Calculated properties

compound; case; functional; remark; transition level above valence band of amorphous Si3N4 (+1/0) [eV]; transition level above valence band of amorphous Si3N4 (0/-1) [eV]; transition level above valence band of amorphous Si3N4 (-2/-3) [eV]
N vacancy near the interface of SiO2 on Si3N4 (model 2); a-Si3N4 side, 4.9 Å from interface 2, site with 3 Si nearest neighbors; HISS; "one site in one model; a metastable level in HSE06; not converged with the cell's size; the same calculation in HSE06 missed its lab check"; 3.28; 2.51; 3.65